r²SCAN+U gives Mn₅H₂F₈ [I4₁md] a magnetic moment per atom of 0.00 μ_B/atom.
GGA-PBEsol predicts that Pa₂GeAsTe₂ [P4₂/mmc] has a magnetic moment per atom of 0.00 μ_B/atom.
GGA-PBE predicts that ScLu₂O₄Br [Cmcm] has a magnetic moment per atom of 0.00 μ_B/atom.
GGA-PBE predicts that WTa₅B₄ [P4/m] has a magnetic moment per atom of 0.00 μ_B/atom.
r²SCANh gives ZnLu₂BaO₅ [Imm2] a magnetic moment per atom of 0.00 μ_B/atom.
r2SCAN meta-GGA predicts that Cr2O3 [R-3c] has a magnetic moment per atom of 0.00 μ_B/atom.
r2SCAN meta-GGA predicts that Li2Ti3Al5 [Pmma] has a magnetic moment per atom of 0.00 μ_B/atom.
PBE+U gives ReNiF₆ [I4/m] a magnetic moment per atom of 0.00 μ_B/atom.